Computed values

Q: What does GGA-PBE give for a 2D sheet of GeSe (remark: without LO-TO splitting)?
A: The top zone-centre optical mode is 232 cm^-1.

Task: estimate the DFT-LDA result for InAgO [P4/mmm, tetragonal] (remark: without LO-TO splitting).
Answer: top zone-centre optical mode 358 cm^-1